First-principles data

[r²SCAN] ZrNbCu₂Si₄ (#99): E_f = -0.49 eV per atom
[r2SCAN+rVV10] Rb₃NaCe₃S₈ (#166): E_f = -1.81 eV per atom
[r2SCAN+rVV10] InNbCl₆ (#12): E_f = -1.44 eV per atom
[r²SCAN] Mg5PdIn2 (I4/mmm): E_f = -0.23 eV per atom
[r²SCAN] SmCo₁₂B₆ (#166): E_f = -0.25 eV per atom
[r²SCAN] La₂Pt₄CuGa₃ (#115): E_f = -0.98 eV per atom
[r2SCAN+rVV10] Y₂PdTe (#63): E_f = -1.20 eV per atom
[r2SCAN+rVV10] C₁₂N₂Br₂F₈ (#14): E_f = -0.50 eV per atom
[r2SCAN+rVV10] BiSb (P2/m): E_f = 0.00 eV per atom
[r²SCAN] LiTl₃Sb₂S₆ (#12): E_f = -0.47 eV per atom
[r²SCAN] Sr₃Rh₂Ga₉ (#71): E_f = -0.54 eV per atom
[r²SCAN] LaCu₉Al₄ (#140): E_f = -0.32 eV per atom
[r²SCAN] SrCaRh₂In₄ (#38): E_f = -0.61 eV per atom
[r2SCAN+U+rVV10] MnInIBr₄ (#12): E_f = -0.92 eV per atom
[r²SCAN] KVSe₂ (#166): E_f = -1.17 eV per atom
[r²SCAN] Ba3IrC4 (C2/m): E_f = -0.24 eV per atom
[r2SCAN+rVV10] C₅H₂BrI₂N (#62): E_f = 0.20 eV per atom
[r2SCAN+rVV10] Ba2SiAs3 (Cmce): E_f = -0.96 eV per atom
[r²SCAN] AcIrSbO (P4/nmm): E_f = -1.90 eV per atom
[r2SCAN+rVV10] SrHg₂Br₆ (#12): E_f = -1.11 eV per atom
[r²SCAN] La2ScPd3Sn4 (P-4m2): E_f = -0.85 eV per atom
[r2SCAN+rVV10] InSn₅Te₆ (#12): E_f = -0.29 eV per atom
[r²SCAN] Sc₅CoAg₂ (#55): E_f = -0.18 eV per atom
[r²SCAN] TiPd₆Ag (#123): E_f = -0.37 eV per atom